Formula; Symmetry; Case; Functional; Remark; Result
densified amorphous SiO2 network; -; one NH3 molecule, lowest-energy interstitial site of one cell, centre 2.37 Å from the nearest pristine host atom, shortest contact with the host N···Si 2.05 Å; r2SCAN+rVV10; "not checked against measurements; the glass is a bond-switching model"; "incorporation energy E_inc (free-gas reference, negative means bound) -0.62 eV; zero-point energy correction to the solution energy 0.15 eV"
titanium disilicide; Fddd; F at an interstitial site, minimum-energy position, for HF decomposing to dissolved F and free H2; RPBE on rescaled r2SCAN geometries; not checked against measurements; "energy of solution ΔE_sol (ZPE not included) 3.05 eV; energy of solution corrected for zero-point vibrations using r2SCAN frequencies 2.99 eV"